Calculated properties

Q: What does r2SCAN and PBEsol+U give for Cr4GaCoS8 (No. 216)?
A: The static dielectric constant ε_0 is 15.2.

Q: What does r²SCAN give for Sn3In4O12 (No. 1)?
A: The static dielectric constant ε_0 is 17.7.

Task: estimate the r2SCAN and r2SCAN+rVV10 result for NaBPh4 (No. 121) (remark: has imaginary modes).
Answer: static dielectric constant ε_0 3.5

Q: What does r2SCAN and HSE06 give for IrNd2K2O7 (No. 167)?
A: The static dielectric constant ε_0 is 14.8.

Task: estimate the r²SCAN result for Ba3As2O6 (No. 2).
Answer: static dielectric constant ε_0 14.2

Task: estimate the r²SCAN result for CaGe2O5 (Pbam).
Answer: static dielectric constant ε_0 10.1
In the lab, CaGe2O5 (phase not stated) shows a static permittivity of 10.9 (ceramic, at 10 GHz).

Q: What does r²SCAN give for HoP5 (P21/m)?
A: The static dielectric constant ε_0 is 13.6.

Q: What does r2SCAN and r2SCAN+rVV10 give for BaBS3 (P1)?
A: The static dielectric constant ε_0 is 8.8.

Q: What does r²SCAN give for strontium germanate (No. 2)?
A: The static dielectric constant ε_0 is 9.0.
Experimentally, SrGeO3 (perovskite, Pm-3m) has a static permittivity of 100 (approximate, powder compact, capacitance at 100 kHz, decompressed high-pressure phase, far-IR reflectivity and capacitance).

Q: What does r²SCAN give for ordered Ge0.5Si0.5O2 (No. 152)?
A: The static dielectric constant ε_0 is 5.2.

Task: estimate the r²SCAN result for xenotime yttrium phosphate (No. 141).
Answer: static dielectric constant ε_0 8.6
In the lab, YPO4 (I41/amd) shows a static permittivity of 8.1 (xenotime, natural mineral).

Q: What does r²SCAN give for Zr2Ni2InBi (I-42d)?
A: The static dielectric constant ε_0 is 27.0.

Q: What does r²SCAN give for LiBa4CuO4(CO3)2 (I-42m)?
A: The static dielectric constant ε_0 is 18.2.

Q: What does r2SCAN and r2SCAN+rVV10 give for La3NTe3 (No. 12)?
A: The static dielectric constant ε_0 is 23.1.

Q: What does r2SCAN and HSE06 give for OsLa2LiO6 (No. 14)?
A: The static dielectric constant ε_0 is 22.9.

Q: What does r²SCAN give for BaCu2SnS4 (C2)?
A: The static dielectric constant ε_0 is 10.4.

Q: What does r2SCAN and HSE06 give for VCuF6 (No. 2)?
A: The static dielectric constant ε_0 is 7.3.

Task: estimate the r²SCAN result for Bi3W2SbO12 (P1).
Answer: static dielectric constant ε_0 52.1

Q: What does r²SCAN give for powellite (calcium molybdate)?
A: The static dielectric constant ε_0 is 10.9.
Experiment gives it a static permittivity of 9.5 (ceramic, microwave, sintered with Y2O3-Li2O aid at 775 C).

Task: estimate the r²SCAN result for tetragonal yttrium oxyfluoride (No. 129).
Answer: static dielectric constant ε_0 13.6

Task: estimate the r²SCAN result for MgSrH4 (No. 36).
Answer: static dielectric constant ε_0 12.2

Q: What does r2SCAN+rVV10 and HSE06 give for RbFeSe2 (C2/c)?
A: The static dielectric constant ε_0 is 7.8.

Task: estimate the r2SCAN+U and HSE06 result for NiZnCaF6 (No. 102).
Answer: static dielectric constant ε_0 6.5

Q: What does r²SCAN give for Ca2TeO5 (No. 15)?
A: The static dielectric constant ε_0 is 11.0.